DFT results

* Ba2 O9 V3 [P21], +1% (001) biaxial strain, out-of-plane dimension fixed: r2SCAN+rVV10 theoretical bandgap 0.9 eV
* S3 Se1 V1 W1 [P3m1], +1.5% (0001) biaxial strain, out-of-plane dimension fixed: r2SCAN+D3(BJ) theoretical bandgap 0.0 eV
* Cu2 O2 Sr1 [I41/amd], ε_biax = +1.5% in the (001) plane: HSE06 theoretical bandgap 3.3 eV; vs observed: unstrained Cu2 O2 Sr1 (tetragonal, I41/amd): band gap = 3.3 eV (direct)
* Li2HgPbTe4 [I-42m]: r2SCAN theoretical bandgap 0.2 eV
* As4 Ge1 Mg2 Sn1 [I-4]: PBEsol theoretical bandgap 0.6 eV
* Al1 B1 N2 [Pc], +1.5% strain along [001], no Poisson relaxation: GW (G₀W₀@HSE06) theoretical bandgap 4.4 eV
* Ba1 Cd1 O1 Se1 [P63mc]: DD-RSH-CAM theoretical bandgap 3.3 eV
* Ga2 Mn1 [P6/mmm]: rSCAN theoretical bandgap 0.0 eV
* Al3 Ge1 [Pm-3m]: r2SCAN theoretical bandgap 0.0 eV
* Ag2 Au1 Ba1 Pt1 [I4mm]: optB88-vdW theoretical bandgap 0.0 eV
* Fe1 Ir7 [Fm-3m], at 10 GPa: PBEsol+DMFT (remark: not the ground state) theoretical bandgap 0.0 eV
* As1 Ga1 O4 [Cmmm], at the lattice parameters of AlAsO4: HSE06 theoretical bandgap 3.6 eV